Task: estimate the r2SCAN+rVV10 result for a surface Y atom (bonded to 6 O, and to S of the adsorbate; 1.5 Å below the adsorbate-free surface's top heavy atom) beside reacted EtSH (split into C2H5S (on Y) and H (on O)) on hydroxylated bixbyite Y2O3(111), with 3.1 bridging OH per nm² (coverage 0.52 per nm²) (remark: other products may be lower).
Answer: shortest bond length Y-O 2.16 Å, longest bond length Y-O 2.77 Å and bond length Y-S (to the adsorbate) 2.92 Å